Q: What does derived from G0W0 from HSE06 give for (NO2)2Zr4(NO3)(PO4)2(OH)F10 in P1, No. 1?
A: The G0W0 correction to the HSE06 band gap is 3.55 eV.

Q: What does derived from G0W0 from HSE06 give for Na14LaTcSi4O20 in I-4, No. 82 (start: HSE06)?
A: The G0W0 correction to the HSE06 band gap is 2.25 eV.

Q: What does derived from G0W0 from HSE06 give for CaCdO2 in P4/mmm, No. 123?
A: The G0W0 correction to the HSE06 band gap is 0.65 eV.

Task: estimate the derived from G0W0 from HSE06 result for NaSmS2 in R-3m (remark: 4f levels left out).
Answer: G0W0 correction to the HSE06 band gap 0.97 eV

Q: What does derived from G0W0 from HSE06 give for Ca2CdO3 in I4/mmm, No. 139?
A: The G0W0 correction to the HSE06 band gap is 0.73 eV.

Q: What does derived from G0W0 from HSE06 give for CsAsTe in I-4, No. 82 (start: HSE06)?
A: The G0W0 correction to the HSE06 band gap is 0.85 eV.

Q: What does derived from G0W0 from HSE06 give for Na2CdZnBr4 in I-42m, No. 121?
A: The G0W0 correction to the HSE06 band gap is 1.51 eV.

Task: estimate the derived from G0W0 from HSE06 result for K2HgZnH4 in I-42m, No. 121.
Answer: G0W0 correction to the HSE06 band gap 1.34 eV